Relaxed structures from a DFT study of an N vacancy near the interface of SiO2 on the polar faces of Al0.25Ga0.75N

They can include metastable forms and reference structures, such as a clean host or a free molecule. Learned potentials proposed many of the starting structures, and made any amorphous part.

A periodic cell (Al20Ga59H6N74O73Si33, charge +1), relaxed in HSE06:
265
Lattice="11.4786 0 0 -0.4415 11.4701 0 0.8757 -0.6175 24.9292" pbc="T T T"
N 2.295 8.834 0.447
N 8.497 7.17 0.492
N 4.627 11.07 0.594
N 9.402 4.154 0.698
N 3.288 5.707 0.722
N 0.159 6.441 0.712
N 5.421 7.925 0.713
N 6.243 4.881 0.751
N 1.884 0.412 0.877
N 10.371 1.129 0.943
N 7.226 1.901 0.882
N 1.033 3.389 0.86
N 10.752 9.559 0.857
N 7.787 10.32 0.859
N 4.135 2.694 0.961
Ga 10.296 7.707 1.236
Ga 4.078 9.312 1.17
Ga 3.743 0.849 1.312
Ga 11.154 4.695 1.342
Ga 8.03 5.402 1.252
Al 5.013 6.146 1.348
Ga 1.918 7.027 1.26
Ga 7.239 8.511 1.277
Al 1.049 10.065 1.276
Ga 6.797 0.083 1.353
Ga 9.015 2.39 1.412
Ga 2.784 3.966 1.43
Al 9.489 10.854 1.445
Al 0.592 1.65 1.462
Ga 5.91 3.163 1.508
N 8.034 5.457 3.25
N 10.268 7.721 3.222
N 4.094 9.24 3.209
N 1.101 9.983 3.198
N 6.782 0.088 3.309
N 3.73 0.856 3.288
N 0.629 1.643 3.327
N 11.17 4.69 3.289
N 5.002 6.217 3.27
N 1.971 7.011 3.25
N 7.159 8.486 3.26
N 9.441 10.791 3.323
N 8.976 2.408 3.357
N 5.912 3.211 3.423
N 2.811 4 3.367
Al 5.408 7.994 3.627
Ga 1.953 0.327 3.875
Ga 10.327 1.126 3.928
Ga 4.123 2.656 3.948
Ga 1.031 3.436 3.947
Ga 9.395 4.211 3.926
Al 6.326 4.978 3.923
Al 3.251 5.75 3.907
Ga 0.162 6.479 3.871
Ga 8.515 7.22 3.902
Al 2.371 8.755 3.872
Ga 10.786 9.501 3.862
Ga 7.661 10.279 3.922
Ga 4.579 11.033 3.911
Ga 7.215 1.877 3.971
N 1.948 0.336 5.821
N 6.319 5.009 5.818
N 3.251 5.772 5.81
N 0.183 6.45 5.847
N 2.39 8.718 5.789
N 10.784 9.511 5.811
N 10.321 1.111 5.864
N 7.197 1.84 5.906
N 4.122 2.646 5.887
N 1.002 3.447 5.878
N 9.438 4.226 5.874
N 8.491 7.28 5.865
N 7.612 10.258 5.892
N 4.626 11.007 5.866
Al 1.924 6.976 6.425
Al 6.778 0.085 6.492
Ga 3.705 0.832 6.482
Ga 0.626 1.621 6.473
Ga 8.988 2.402 6.46
Ga 5.898 3.192 6.491
Ga 2.789 3.956 6.459
Al 11.186 4.695 6.456
Ga 8.081 5.471 6.527
Ga 5.011 6.274 6.525
Ga 10.319 7.746 6.465
Ga 4.194 9.188 6.453
Ga 1.068 10.034 6.461
Ga 9.451 10.784 6.452
Al 7.303 8.54 6.566
N 11.191 4.668 8.336
N 1.938 6.962 8.319
N 6.769 0.107 8.381
N 3.684 0.881 8.429
N 0.661 1.574 8.413
N 8.986 2.384 8.374
N 5.874 3.232 8.438
N 2.82 3.923 8.388
N 10.286 7.772 8.406
N 7.145 8.482 8.425
N 4.194 9.224 8.414
N 1.08 10.091 8.42
N 9.448 10.764 8.382
N 8.043 5.445 8.47
N 5.07 6.253 8.501
Al 4.124 2.676 8.94
Ga 0.129 6.461 8.944
Ga 2.384 8.754 8.933
Ga 10.32 1.102 8.975
Ga 7.218 1.913 9.025
Ga 1.04 3.389 9.037
Ga 9.427 4.163 9.02
Ga 3.276 5.687 9.039
Ga 7.671 10.294 9.012
Ga 4.571 11.049 9.04
Al 1.969 0.368 9.054
Al 6.331 4.948 9.143
Ga 8.531 7.232 9.114
Ga 10.79 9.54 9.088
Al 5.443 8.005 9.172
N 4.095 2.725 10.772
N 10.307 1.113 10.871
N 9.44 4.104 10.924
N 0.164 6.488 10.862
N 2.366 8.683 10.862
N 7.705 10.288 10.918
N 2.005 0.388 11
N 7.261 1.915 10.969
N 0.997 3.308 10.977
N 3.21 5.724 11.013
N 8.541 7.244 11.043
N 4.539 11.025 11.018
N 6.32 4.931 11.095
N 5.358 8.077 11.145
N 10.84 9.582 11.08
Al 1.881 6.951 11.198
Ga 6.803 0.113 11.521
Ga 3.814 1.005 11.516
Al 9.031 2.367 11.548
Ga 11.203 4.67 11.525
Al 0.556 1.536 11.554
Ga 5.825 3.08 11.578
Ga 2.755 3.889 11.646
Ga 1.19 10.054 11.591
Ga 9.443 10.833 11.559
Ga 8.168 5.404 11.663
Ga 10.342 7.739 11.742
Ga 7.229 8.542 11.693
Al 3.95 9.336 11.66
Ga 4.979 6.214 11.806
O 5.065 1.981 13.025
O 2.68 9.743 13.107
O 11.717 0.933 13.162
O 9.327 2.131 13.234
H 2.81 3.781 13.168
O 6.944 -0.07 13.285
O 11.386 5.154 13.254
H 10.544 7.851 13.261
O 8.702 5.253 13.372
O 7.535 8.92 13.453
O 4.977 6.047 13.626
O 9.086 11.04 13.712
Si 10.306 1.08 13.947
Si 7.501 10.411 14.039
Si 10.086 5.236 14.19
Si 5.197 2.269 14.642
O 3.263 7.692 14.618
Si 3.001 9.273 14.687
O 6.374 3.406 14.769
O 4.39 10.034 14.918
Si 4.13 6.355 14.963
O 3.724 2.712 15.138
O 10.166 3.994 15.21
O 2.992 5.221 15.229
O 10.088 6.546 15.174
O 5.6 1.008 15.548
O 10.636 1.453 15.478
O 6.92 10.479 15.555
O 1.154 3.228 15.682
Si 2.685 3.744 15.819
O 1.88 9.542 15.818
O 7.746 5.582 15.884
Si 5.372 10.913 15.855
Si 11.069 2.946 16.006
Si 7.114 4.07 16.062
O 5.031 6.576 16.33
Si 8.939 6.657 16.287
O 8.635 8.254 16.525
O 10.916 9.641 16.649
O 8.132 3.01 16.731
O 5.917 4.268 17.138
Si 0.963 9.385 17.164
O 4.893 10.572 17.349
O 2.969 3.788 17.385
Si 9.47 9.379 17.354
O 10.616 3.048 17.567
O 8.609 10.729 17.631
Si 5.578 5.76 17.659
O 9.454 6.163 17.74
O 1.078 7.929 17.913
Si 9.061 2.958 18.068
O 1.425 10.529 18.235
O 6.908 6.269 18.486
Si 3.123 4.604 18.746
O 4.379 5.631 18.723
Si 5.375 -0.464 18.904
O 8.87 1.58 18.862
Si 8.416 5.765 18.917
O 9.876 8.904 18.852
Si 8.471 0.03 18.956
O 1.819 5.532 18.979
O 4.492 0.883 19.119
O 8.571 4.154 19.062
O 6.901 -0.085 19.176
Si 1.377 7.058 19.273
Si 1.683 -0.383 19.759
O 3.387 3.423 19.803
O 4.449 9.722 19.788
O 2.102 1.164 19.966
O 2.603 7.8 20.018
Si 3.582 1.847 20.071
Si 9.951 9.836 20.183
O 11.194 10.855 20.193
O 8.896 6.483 20.279
O 11.57 6.892 20.268
O 8.663 10.787 20.267
Si 3.266 9.097 20.707
O 2.144 10.254 20.806
Si 10.174 7.122 21.04
O 10.021 8.711 21.323
O 4.332 1.891 21.5
O 5.796 -0.246 22.092
O 3.636 8.657 22.239
Si 5.24 1.164 22.59
O 10.092 6.459 22.555
O 5.362 4.2 23.234
O 6.139 8.644 23.208
O 11.478 4.281 23.302
O 2.759 4.706 23.348
O 1.552 7.314 23.261
O 6.431 1.94 23.38
O 10.2 1.916 23.404
O 8.784 4.11 23.405
O 7.398 6.255 23.413
O 1.551 0.881 23.529
Si 2.695 8.382 23.543
Ga 6.033 10.391 23.522
O 8.219 -0.563 23.593
O 4.682 6.611 23.563
O 8.728 8.323 23.597
O 10.348 10.339 23.649
O 4.133 0.651 23.741
Ga 7.023 3.707 23.717
Ga 1.195 5.571 23.677
Si 8.959 6.735 23.673
O 2.009 9.864 23.691
Si 10.211 3.461 23.808
Si 4.208 5.075 23.845
Ga 11.284 0.589 23.883
Si 6.153 7.232 23.851
Si 2.723 -0.054 24.045
Si 8.875 9.851 24.013
H 8.065 1.255 24.787
H 1.936 2.749 24.765
H 11.569 9.042 24.767
H 5.109 2.112 24.877

A periodic cell (Al20Ga59H6N74O73Si33, charge +1), relaxed in HSE06:
265
Lattice="11.4786 0 0 -0.4415 11.4701 0 0.8757 -0.6175 24.9292" pbc="T T T"
N 8.507 7.169 0.496
N 2.305 8.834 0.461
N 4.633 11.069 0.606
N 9.412 4.153 0.703
N 3.297 5.708 0.733
N 0.171 6.44 0.723
N 5.43 7.925 0.722
N 6.251 4.881 0.756
N 1.891 0.412 0.889
N 10.38 1.131 0.948
N 7.233 1.9 0.888
N 1.042 3.39 0.87
N 10.763 9.56 0.864
N 7.794 10.324 0.864
N 4.141 2.693 0.973
Ga 10.306 7.707 1.241
Ga 4.089 9.31 1.183
Ga 3.751 0.849 1.326
Ga 8.039 5.4 1.256
Ga 1.927 7.029 1.274
Ga 7.251 8.512 1.28
Al 1.059 10.064 1.289
Ga 6.803 0.083 1.362
Ga 9.022 2.39 1.419
Ga 2.792 3.968 1.441
Ga 11.162 4.695 1.351
Al 5.023 6.146 1.357
Al 9.498 10.855 1.449
Al 0.599 1.652 1.471
Ga 5.918 3.163 1.513
N 10.28 7.721 3.225
N 4.112 9.234 3.232
N 1.113 9.983 3.214
N 6.782 0.089 3.316
N 3.736 0.856 3.304
N 0.635 1.645 3.337
N 11.179 4.692 3.298
N 8.043 5.451 3.25
N 5.015 6.215 3.278
N 1.983 7.017 3.268
N 7.177 8.486 3.257
N 9.45 10.792 3.326
N 8.982 2.406 3.364
N 5.918 3.21 3.428
N 2.819 4.004 3.378
Al 5.434 7.989 3.637
Ga 1.956 0.33 3.885
Ga 10.332 1.125 3.938
Ga 9.402 4.209 3.933
Al 6.337 4.974 3.929
Al 3.264 5.755 3.919
Ga 0.171 6.482 3.883
Ga 8.528 7.214 3.901
Al 2.386 8.759 3.889
Ga 10.79 9.5 3.869
Ga 7.668 10.281 3.924
Ga 4.586 11.033 3.925
Ga 7.22 1.877 3.979
Ga 4.13 2.659 3.956
Ga 1.038 3.439 3.957
N 1.946 0.341 5.832
N 6.33 4.997 5.824
N 3.268 5.787 5.822
N 2.426 8.741 5.819
N 10.782 9.511 5.818
N 10.321 1.106 5.873
N 7.194 1.84 5.913
N 4.124 2.654 5.894
N 1.009 3.452 5.887
N 9.449 4.217 5.879
N 0.194 6.459 5.858
N 8.513 7.25 5.854
N 7.604 10.282 5.882
N 4.608 10.994 5.892
Al 1.935 6.986 6.437
Al 6.772 0.088 6.5
Ga 3.696 0.854 6.493
Ga 0.621 1.627 6.482
Ga 8.989 2.398 6.466
Ga 5.902 3.193 6.501
Ga 2.795 3.967 6.468
Al 11.192 4.7 6.463
Ga 8.092 5.462 6.53
Ga 5.041 6.279 6.531
Ga 10.309 7.748 6.474
Ga 7.161 8.485 6.524
Al 4.088 9.309 6.514
Ga 1.05 10.045 6.473
Ga 9.434 10.774 6.459
N 11.19 4.672 8.343
N 1.935 6.968 8.33
N 6.764 0.111 8.389
N 3.68 0.889 8.439
N 0.657 1.579 8.421
N 8.984 2.387 8.381
N 5.872 3.236 8.448
N 2.818 3.928 8.396
N 10.28 7.775 8.415
N 4.18 9.235 8.385
N 1.073 10.097 8.43
N 9.442 10.766 8.389
N 8.041 5.447 8.475
N 5.066 6.258 8.509
N 7.13 8.484 8.473
Ga 2.372 8.759 8.945
Ga 10.316 1.103 8.981
Ga 7.216 1.916 9.033
Al 4.122 2.684 8.951
Ga 1.037 3.394 9.045
Ga 9.425 4.166 9.026
Ga 3.275 5.691 9.046
Ga 0.123 6.465 8.952
Ga 7.665 10.291 9.016
Al 1.963 0.375 9.066
Ga 8.522 7.238 9.119
Ga 10.78 9.542 9.097
Ga 4.569 11.059 9.053
Al 6.33 4.954 9.152
Al 5.426 8.012 9.181
N 4.091 2.731 10.782
N 10.304 1.117 10.879
N 9.437 4.108 10.931
N 0.16 6.492 10.871
N 2.362 8.69 10.87
N 7.7 10.294 10.926
N 2.002 0.394 11.01
N 7.257 1.919 10.978
N 0.994 3.312 10.985
N 3.206 5.729 11.021
N 4.534 11.028 11.026
N 6.317 4.937 11.104
N 8.537 7.247 11.052
N 10.835 9.587 11.088
Al 1.877 6.955 11.206
N 5.345 8.085 11.154
Ga 6.801 0.117 11.529
Ga 3.811 1.012 11.529
Ga 11.199 4.674 11.532
Al 0.552 1.541 11.562
Al 9.029 2.372 11.556
Ga 5.823 3.085 11.586
Ga 1.184 10.06 11.6
Ga 9.438 10.837 11.566
Ga 2.75 3.894 11.655
Ga 8.166 5.409 11.672
Ga 7.223 8.547 11.696
Al 3.944 9.341 11.675
Ga 4.975 6.219 11.814
Ga 10.336 7.743 11.75
O 5.059 1.982 13.033
O 2.676 9.745 13.117
O 11.713 0.934 13.169
O 9.324 2.133 13.242
H 2.805 3.787 13.177
O 6.939 -0.066 13.294
O 11.386 5.153 13.262
H 10.542 7.856 13.269
O 8.701 5.253 13.379
O 7.528 8.923 13.458
O 4.973 6.049 13.634
O 9.082 11.042 13.72
Si 10.302 1.082 13.955
Si 7.497 10.413 14.045
Si 10.086 5.237 14.197
Si 5.194 2.27 14.65
O 3.259 7.694 14.628
Si 2.999 9.275 14.697
O 6.372 3.407 14.775
O 4.389 10.035 14.925
Si 4.127 6.357 14.972
O 3.722 2.714 15.146
O 10.165 3.995 15.218
O 2.99 5.223 15.241
O 10.088 6.546 15.181
O 10.634 1.454 15.486
O 5.597 1.009 15.557
O 6.917 10.481 15.563
O 1.153 3.229 15.692
Si 2.683 3.745 15.829
O 1.88 9.546 15.828
O 7.744 5.584 15.891
Si 5.37 10.914 15.862
Si 11.068 2.947 16.015
Si 7.113 4.072 16.068
O 5.029 6.579 16.339
Si 8.938 6.658 16.294
O 8.635 8.255 16.532
O 8.13 3.011 16.738
O 10.917 9.642 16.657
O 5.915 4.27 17.143
Si 0.963 9.387 17.174
O 2.969 3.786 17.395
Si 9.47 9.38 17.361
O 4.89 10.572 17.356
O 10.614 3.048 17.576
O 8.609 10.73 17.638
Si 5.577 5.762 17.667
O 9.452 6.163 17.747
O 1.08 7.93 17.92
Si 9.059 2.96 18.075
O 1.425 10.53 18.246
O 6.907 6.271 18.493
O 4.378 5.631 18.732
Si 3.123 4.604 18.755
Si 5.374 -0.463 18.911
O 8.867 1.581 18.869
Si 8.415 5.766 18.924
O 9.877 8.906 18.86
Si 8.47 0.031 18.962
O 1.819 5.532 18.987
O 4.492 0.884 19.128
O 8.568 4.155 19.069
O 6.901 -0.087 19.183
Si 1.379 7.058 19.28
Si 1.684 -0.383 19.77
O 3.388 3.423 19.813
O 4.448 9.722 19.796
O 2.104 1.163 19.979
O 2.604 7.798 20.026
Si 3.584 1.847 20.081
Si 9.951 9.838 20.191
O 11.194 10.856 20.203
O 8.896 6.484 20.286
O 11.57 6.894 20.274
O 8.663 10.788 20.274
Si 3.268 9.096 20.716
O 2.144 10.251 20.816
Si 10.175 7.123 21.045
O 10.021 8.712 21.33
O 4.337 1.891 21.509
O 5.798 -0.247 22.102
O 3.642 8.654 22.246
Si 5.247 1.164 22.599
O 10.096 6.459 22.559
O 5.369 4.2 23.245
O 6.144 8.643 23.217
O 11.486 4.284 23.308
O 1.561 7.315 23.275
O 6.44 1.94 23.385
O 10.212 1.917 23.407
O 8.792 4.109 23.411
O 2.767 4.704 23.358
O 7.404 6.256 23.42
O 1.561 0.88 23.538
Ga 6.039 10.39 23.53
O 8.224 -0.562 23.598
O 4.688 6.612 23.573
O 8.733 8.323 23.606
Si 2.706 8.381 23.554
Ga 7.031 3.706 23.724
Ga 1.205 5.571 23.688
Si 8.966 6.735 23.679
O 2.022 9.864 23.702
O 10.355 10.341 23.655
O 4.141 0.654 23.753
Si 10.22 3.461 23.813
Ga 11.292 0.589 23.889
Si 4.215 5.075 23.856
Si 6.159 7.232 23.86
Si 8.881 9.853 24.019
Si 2.732 -0.054 24.056
H 8.073 1.254 24.793
H 1.945 2.751 24.775
H 11.583 9.044 24.774
H 5.11 2.11 24.888

A periodic cell (Al20Ga59H6N74O73Si33, net moment 1 μB), relaxed in HSE06:
265
Lattice="11.4786 0 0 -0.4415 11.4701 0 0.8757 -0.6175 24.9292" pbc="T T T"
N 2.272 8.852 0.429
N 8.482 7.189 0.499
N 4.617 11.095 0.573
N 9.394 4.169 0.7
N 3.289 5.736 0.734
N 0.148 6.459 0.716
N 5.408 7.952 0.694
N 6.228 4.911 0.763
N 1.87 0.427 0.868
N 10.36 1.142 0.946
N 7.215 1.919 0.879
N 1.028 3.408 0.866
N 10.736 9.575 0.856
N 7.772 10.331 0.855
N 4.122 2.717 0.956
Ga 10.281 7.723 1.245
Ga 4.062 9.334 1.164
Ga 3.733 0.87 1.305
Ga 8.02 5.419 1.263
Ga 1.909 7.046 1.268
Ga 7.206 8.524 1.307
Al 1.034 10.08 1.278
Ga 6.784 0.097 1.353
Ga 9.003 2.405 1.419
Ga 2.78 3.994 1.444
Ga 11.147 4.711 1.35
Al 5.011 6.195 1.386
Al 0.583 1.667 1.466
Ga 5.897 3.183 1.509
Al 9.47 10.865 1.455
N 4.05 9.284 3.149
N 10.257 7.728 3.224
N 1.075 10 3.192
N 6.771 0.098 3.302
N 3.711 0.884 3.275
N 0.617 1.658 3.329
N 11.165 4.701 3.293
N 8.03 5.461 3.251
N 5.008 6.267 3.305
N 1.965 7.023 3.252
N 7.131 8.492 3.272
N 9.418 10.799 3.329
N 8.968 2.417 3.359
N 5.903 3.221 3.417
N 2.809 4.027 3.377
Al 5.356 8.078 3.787
Ga 1.942 0.34 3.872
Ga 10.315 1.13 3.934
Ga 9.389 4.219 3.934
Al 6.319 4.99 3.936
Al 3.268 5.779 3.935
Ga 0.16 6.491 3.88
Ga 8.496 7.228 3.907
Al 2.355 8.775 3.859
Ga 10.767 9.509 3.865
Ga 7.635 10.273 3.939
Ga 4.559 11.055 3.9
Ga 7.204 1.883 3.973
Ga 4.116 2.673 3.954
Ga 1.031 3.451 3.953
N 1.935 0.341 5.816
N 6.354 4.927 5.82
N 3.299 5.795 5.835
N 2.366 8.727 5.773
N 10.77 9.508 5.81
N 10.312 1.096 5.867
N 7.208 1.816 5.904
N 4.115 2.659 5.89
N 1.013 3.45 5.883
N 9.454 4.212 5.878
N 0.197 6.447 5.852
N 8.505 7.256 5.863
N 7.582 10.208 5.905
N 4.603 11.079 5.851
Ga 4.238 9.192 6.305
Al 1.949 6.98 6.422
Ga 1.059 10.033 6.445
Ga 9.418 10.758 6.448
Al 6.77 0.067 6.481
Ga 3.69 0.852 6.477
Ga 0.617 1.622 6.466
Ga 8.987 2.394 6.458
Ga 5.905 3.162 6.493
Ga 2.808 3.984 6.461
Al 11.195 4.693 6.457
Ga 8.086 5.452 6.524
Ga 10.313 7.738 6.456
Ga 5.139 6.293 6.561
Al 7.203 8.437 6.551
N 11.193 4.656 8.339
N 1.943 6.946 8.324
N 4.215 9.197 8.338
N 6.772 0.091 8.374
N 3.679 0.871 8.431
N 0.655 1.567 8.408
N 8.986 2.373 8.376
N 5.877 3.206 8.447
N 2.819 3.907 8.394
N 10.285 7.756 8.401
N 7.151 8.464 8.438
N 1.079 10.079 8.407
N 9.445 10.753 8.38
N 8.045 5.425 8.476
N 5.074 6.205 8.566
Al 4.126 2.663 8.941
Ga 0.131 6.452 8.933
Ga 2.41 8.749 8.883
Al 1.96 0.355 9.03
Ga 10.317 1.088 8.964
Ga 7.217 1.891 9.02
Ga 1.042 3.378 9.032
Ga 9.428 4.151 9.02
Ga 3.286 5.666 9.043
Ga 7.666 10.267 8.995
Ga 4.572 11.014 8.994
Ga 8.527 7.218 9.106
Al 5.444 7.979 9.149
Ga 10.789 9.523 9.064
Al 6.336 4.92 9.162
N 4.096 2.708 10.779
N 2.375 8.677 10.825
N 10.307 1.1 10.867
N 9.445 4.09 10.93
N 0.164 6.476 10.856
N 7.703 10.272 10.91
N 1.991 0.369 10.98
N 7.265 1.894 10.967
N 0.999 3.293 10.977
N 3.205 5.706 11.03
N 8.543 7.226 11.042
N 4.538 11.002 10.992
N 6.329 4.905 11.117
N 5.357 8.064 11.14
N 10.835 9.563 11.062
Al 1.885 6.945 11.16
Ga 6.799 0.093 11.506
Ga 3.8 0.972 11.451
Al 0.553 1.523 11.545
Al 9.031 2.352 11.543
Ga 11.209 4.66 11.519
Ga 1.185 10.029 11.539
Ga 9.441 10.816 11.529
Ga 5.832 3.058 11.589
Al 3.953 9.315 11.643
Ga 2.754 3.873 11.653
Ga 8.173 5.389 11.669
Ga 10.341 7.723 11.73
Ga 7.228 8.525 11.681
Ga 4.982 6.2 11.796
O 5.107 1.996 13.042
O 2.704 9.694 13.098
O 11.719 0.929 13.158
O 9.325 2.122 13.234
H 2.801 3.742 13.175
H 10.55 7.843 13.248
O 6.934 -0.099 13.274
O 11.397 5.142 13.252
O 8.713 5.253 13.382
O 7.544 8.902 13.446
O 4.987 6.059 13.626
O 9.085 11.032 13.717
Si 10.306 1.069 13.94
Si 7.504 10.395 14.027
Si 10.101 5.232 14.189
Si 5.229 2.276 14.649
O 3.29 7.694 14.682
Si 3.012 9.271 14.687
O 6.395 3.421 14.793
O 4.379 10.066 14.932
Si 4.154 6.349 14.972
O 3.753 2.703 15.157
O 10.186 3.993 15.217
O 3.014 5.214 15.229
O 10.108 6.541 15.18
O 10.645 1.448 15.472
O 6.926 10.462 15.547
O 5.644 1.02 15.562
O 1.176 3.215 15.68
Si 2.705 3.738 15.816
O 1.871 9.548 15.802
O 7.768 5.578 15.907
Si 5.388 10.92 15.857
Si 11.089 2.936 16
Si 7.14 4.066 16.085
O 5.064 6.549 16.339
Si 8.961 6.656 16.294
O 8.645 8.251 16.527
O 8.162 3.002 16.743
O 10.913 9.654 16.651
O 5.954 4.252 17.177
Si 0.964 9.396 17.153
O 2.982 3.795 17.385
Si 9.469 9.383 17.356
O 4.921 10.579 17.357
O 10.647 3.036 17.567
O 8.601 10.727 17.638
Si 5.604 5.749 17.677
O 9.479 6.172 17.75
O 1.076 7.944 17.913
Si 9.095 2.955 18.076
O 1.433 10.544 18.218
O 6.932 6.265 18.505
Si 3.132 4.614 18.744
O 4.396 5.631 18.733
Si 5.385 -0.449 18.91
O 8.901 1.578 18.875
Si 8.445 5.766 18.928
O 9.876 8.905 18.853
Si 8.478 0.034 18.967
O 1.83 5.547 18.966
O 4.493 0.895 19.112
O 8.61 4.155 19.066
O 6.907 -0.057 19.192
Si 1.385 7.07 19.27
Si 1.686 -0.372 19.743
O 3.383 3.433 19.803
O 4.456 9.737 19.793
O 2.104 1.174 19.955
O 2.616 7.812 20.004
Si 3.584 1.856 20.069
Si 9.96 9.838 20.183
O 11.193 10.867 20.167
O 8.919 6.485 20.289
O 11.586 6.894 20.274
O 8.666 10.78 20.273
Si 3.27 9.109 20.708
O 2.141 10.26 20.788
Si 10.194 7.126 21.057
O 10.052 8.718 21.323
O 4.337 1.903 21.493
O 5.787 -0.231 22.095
O 3.623 8.668 22.238
Si 5.237 1.18 22.596
O 10.095 6.471 22.57
O 5.346 4.208 23.245
O 1.534 7.329 23.244
O 6.139 8.655 23.178
O 11.471 4.295 23.302
O 10.196 1.933 23.402
O 6.429 1.96 23.375
O 8.774 4.12 23.407
O 2.752 4.728 23.365
O 7.396 6.272 23.405
O 1.536 0.901 23.522
Si 2.674 8.399 23.543
Ga 6.027 10.399 23.523
O 8.213 -0.551 23.581
O 4.68 6.625 23.551
O 8.73 8.34 23.579
O 10.338 10.357 23.643
O 4.116 0.676 23.733
Ga 7.01 3.734 23.736
Ga 1.184 5.589 23.689
Si 8.952 6.755 23.683
O 1.995 9.887 23.667
Si 10.203 3.477 23.814
Si 6.148 7.251 23.845
Ga 11.272 0.604 23.893
Si 4.204 5.097 23.861
Si 2.708 -0.035 24.04
Si 8.866 9.864 24.015
H 8.057 1.274 24.784
H 1.936 2.771 24.772
H 11.547 9.059 24.767
H 5.089 2.145 24.873
